Computed values

the (010) GeNi$_{4}$Si surface (space group Pmn2$_{1}$) (10.0 Å thick layer) was studied in BLYP, where its density of states within about 0.2 eV of the Fermi level equals 0.613 states/eV per atom.

the (111) ruthenium surface (space group Fm$\bar{3}$m) (4.3 Å thick layer) was studied in PBE, where its density of states within about 0.2 eV of the Fermi level equals 1.430 states/eV per atom.

Within r²SCAN, the (0001) Bi$_{3}$Pt$_{2}$Sb surface (space group R$\bar{3}$) (11.9 Å thick layer) is found to have a density of states within about 0.2 eV of the Fermi level of 0.565 states/eV per atom.

Within PBE, the (100) orthorhombic platinum silicide surface (8.4 Å thick layer) is found to have a density of states within about 0.2 eV of the Fermi level of 0.357 states/eV per atom.